Simulation summary

Si2CN4 in Aea2, vanadium (V, which isn't a vacancy) on Si's site
functional: HSE06 hybrid DFT
r_min(V–N), charge state q = +1: 1.76 Å
off-center displacement of V (charge state +1): 0.02 Å
r_min(V–N), charge state q = 0: 1.83 Å
off-center displacement of V (charge state 0): 0.12 Å
r_min(V–N), charge state q = -1: 1.90 Å
off-center displacement of V (charge state -1): 0.22 Å